First-principles data

LDA predicts that rhombohedral gallium lead telluride GaPbTe (#166) has a volume per atom of 30.7 Å3/atom.
CHGNet 0.3.0 (machine-learned potential) gives tetragonal lead hafnium ruthenium oxide Pb2HfRuO6 (#87) (+1.2% biaxial strain in the (110) plane) a volume per atom of 13.6 Å3/atom.
PBE predicts that tetragonal lutetium nickel borocarbide (#139) has a volume per atom of 10.6 Å3/atom.
PBEsol gives PbTi2SnO6 (P4mm) (+1.5% biaxial strain in the (110) plane) a volume per atom of 13.2 Å3/atom.
PBEsol gives rhombohedral Al2PBi (#166) (+1.2% biaxial strain in the (0001) plane) a volume per atom of 20.7 Å3/atom.
r2SCAN+D4+SOC gives orthorhombic HLuO2 (#31) a volume per atom of 10.8 Å3/atom.
SevenNet-0 (machine-learned potential) gives monoclinic hafnium tantalum nickel silicide Hf2TaNi2Si3 (#8) (-0.8% biaxial strain in the (001) plane) a volume per atom of 14.7 Å3/atom.
PBEsol gives trigonal CSi7 (#156) a volume per atom of 17.4 Å3/atom.